{"compound": "Si(100)-(2×1):F with one F on each dimer atom", "system": "etch step F2(g) → F (on a further Si) + F (on the site's own Si and its neighbour Si), with the surface's Si-Si parted (the first reaction of F2 near the Si-O back bond of (*O)(*Si)(*SiF)SiF; O inserted in one of its back bonds), 1.18 nm² surface cell", "method": "HSE06-D3(BJ)//r²SCAN+rVV10", "remark": "r2SCAN+rVV10 missed its lab check on barriers; another bond may react more easily", "activation barrier (from the adsorbed state) [eV]": 0.03, "transition-state energy (relative to the separated reactants) [eV]": -0.02, "reverse barrier [eV]": 6.53, "overall barrier (largest rise from any state to a later one) [eV]": 0.03}
{"compound": "β-phase Si₃N₄(0001) with surface group densities of 6.0 nm⁻² (NH₂) and 6.0 nm⁻² (NH)", "system": "reaction N-H* + N-Hf(NMe2)3* → (N)2Hf(NMe2)2* + HNMe2 (later ligand exchange; following N-H* + Hf(NMe2)4 → N-Hf(NMe2)3* + HNMe2; the grafted Hf is bonded to one NH and one NH2 of the surface), 1.50 nm² surface cell", "method": "RPBE//r²SCAN+rVV10", "remark": "r2SCAN+rVV10 missed its lab check on barriers", "activation barrier [eV]": 0.82, "reverse barrier (from the adsorbed products) [eV]": 0.67, "overall barrier (largest rise from any state to a later one, desorption included) [eV]": 0.82}
{"compound": "amorphous TiO2 with 4.1 OH per nm²", "system": "reaction O-H* + Mo(cht)(CO)3 → O-Mo(CO)3(cht·H)* (Mo(cht)(CO)3 = tricarbonyl(cycloheptatriene)molybdenum), 1.46 nm² cell", "method": "HSE06-D3(BJ)//r²SCAN+rVV10", "remark": "r2SCAN+rVV10 missed its lab check on barriers; one patch of a glass that a learned potential made", "activation barrier (from the adsorbed state) [eV]": 0.98, "transition-state energy (relative to the separated reactants) [eV]": -0.27}
{"compound": "H-covered Si(001)-2×1", "system": "reaction SiCl2(g) + H* → SiHCl2* (insertion in a surface bond) at a surface Ge atom next to Ge, 2.36 nm² cell", "method": "rev-vdW-DF2//r²SCAN+rVV10", "remark": "not checked against measurements", "activation barrier (from the adsorbed state) [eV]": 0.64, "transition-state energy (relative to the separated reactants) [eV]": 0.06, "reverse barrier [eV]": 1.94, "overall barrier (largest rise from any state to a later one) [eV]": 0.64}
{"compound": "otherwise H-covered Ge(001)-2×1", "system": "reaction GeH4(g) → GeH3* + H* (dissociative adsorption) at the two atoms of one dimer (bare Ge and bare Ge), 2.56 nm² cell", "method": "r²SCAN+rVV10", "remark": "this method missed its lab check on barriers", "activation barrier (from the adsorbed state) [eV]": 0.59, "transition-state energy (relative to the separated reactants) [eV]": 0.22, "reverse barrier [eV]": 2.06, "overall barrier (largest rise from any state to a later one) [eV]": 0.59}
{"compound": "α-cristobalite SiO2(101) with 4.9 single silanols per nm²", "system": "reaction O-Ru(C5H5)* + N2H4 → O-Ru(NHNH2)* + CpH (co-reactant's ligand exchange; following O-H* + RuCp2 → O-Ru(C5H5)* + CpH; the grafted Ru is bonded to one O and one OH of the surface), 1.63 nm² cell", "method": "ωB97M-V//r²SCAN+rVV10 with a CCSD(T) cluster correction", "remark": "r2SCAN+rVV10 missed its lab check on barriers; a spin crossing wasn't calculated", "activation barrier (from the adsorbed state) [eV]": 1.54, "reverse barrier (from an intermediate) [eV]": 0.59}
{"compound": "clean Si₀.₇₅Ge₀.₂₅(001)-(2×1) surface of a layer commensurate with the silicon lattice (−1.0% in-plane strain)", "system": "reaction As (adatom) + Si (top layer) → As (top layer) + Si (adatom) (an adatom's exchange into the top layer), 2.36 nm² surface cell", "method": "HSE06-D3(BJ)//r²SCAN+rVV10", "remark": "not checked against measurements; a bare dimer is flat rather than buckled in some state; one random arrangement of the alloy", "activation barrier [eV]": 1.60, "reverse barrier [eV]": 1.31}
{"compound": "amorphous HfO2 with 6.7 OH per nm²", "system": "reaction [C2H3O2]* + Hf(OtBu)4 → OtBu* + [C2H3O2]Hf(OtBu)3* (Hf(OtBu)4 = tetrakis(tert-butoxo)hafnium) at a full inhibitor layer of acetic acid (bound by AcOH + OH* → C2H3O2* + H2O; 6.7 per nm²), 1.19 nm² cell", "method": "rev-vdW-DF2//r²SCAN+rVV10", "remark": "not checked against measurements; crowded by its periodic images; from a constrained structure, not a true saddle; one patch of a glass that a learned potential made; other bonds change too", "activation barrier (from the adsorbed state) [eV]": 2.22}
{"compound": "α-AlF3(01-12) at its sixfold site", "system": "ligand transfer F* + BCl3 → Cl* + BFCl2, which hands Cl to a top Al atom (originally bonded to 6 F; already with 2 Cl in place of as many F), 1.92 nm² cell", "method": "r²SCAN+rVV10", "remark": "this method missed its lab check on barriers; a higher saddle may lie on the way; the barrier may be largely the molecule's release from another site", "activation barrier (from the adsorbed state) [eV]": 2.83, "transition-state energy (relative to the separated reactants) [eV]": 1.72, "reverse barrier (from the adsorbed products) [eV]": 0.12}
{"compound": "otherwise clean Si(001)-2×1 in which one C atom sits in the nearest like top site that has no bond to the site", "system": "reaction SiH2Cl* → SiHCl* + H* (decomposition of an adsorbed fragment; the group's H moves to a surface Si atom that is three or more bonds from its site, and its Si atom bonds to a surface C atom that is two bonds from its site) at the two atoms of one dimer (Si-SiH2Cl and Si-Cl), 2.36 nm² surface cell", "method": "RPBE//r²SCAN+rVV10", "remark": "r2SCAN+rVV10 missed its lab check on barriers; a lower path may exist; the reference surface relaxed to a lower form", "activation barrier [eV]": 1.54, "reverse barrier [eV]": 1.73}
{"compound": "Re(0001) bearing 5.7 terrace Cl per nm²", "system": "etch step *ReCl4 + *Cl → ReCl5(g) (the Re is an adatom, and takes Cl from the terrace), 1.05 nm² surface cell", "method": "RPBE//r²SCAN+rVV10", "remark": "not checked against measurements; the saddle may be that of another motion", "activation barrier [eV]": 0.47}
{"compound": "clean W(110) surface", "system": "reaction WCl5 → WCl4* + Cl* at a full inhibitor layer of acetic acid (bound by AcOH → C2H3O2* + ½ H2; 7.4 per nm²), 1.48 nm² supercell", "method": "rev-vdW-DF2//r²SCAN+rVV10", "remark": "not checked against measurements; from a constrained structure, not a true saddle; the adsorbed precursor is ionized, so this holds only at about one per cell", "activation barrier (from the adsorbed state) [eV]": 5.41}